Formula & Symmetry & System & Functional & Result \\
\hline
Ta$_{2}$AlC MAX phase & - & neutral B interstitial defect (B$_{i}$), calculated in a cell of 32 atoms & revTPSS & density of states within about 0.4 eV of the Fermi energy 0.355 states/eV per atom \\
LaMn$_{2}$Al$_{2}$C & P4/mmm, no. 123 & neutral La vacancy (V$_{La}$), calculated in a cell of 24 atoms & HSE & density of states within about 0.4 eV of the Fermi energy 0.388 states/eV per atom; spin polarization near the Fermi level -19.25 %; maximum local spin moment 3.083 μ_B \\
CaYSe$_{2}$ & P4/mmm, no. 123 & - & HSE & density of states within about 0.4 eV of the Fermi energy 0.259 states/eV per atom \\
VWRhPt & Pmmm, no. 47 & Pt-site Ni (Ni$_{Pt}$), 1 out of 8 & r²SCAN & density of states within about 0.4 eV of the Fermi energy 0.611 states/eV per atom \\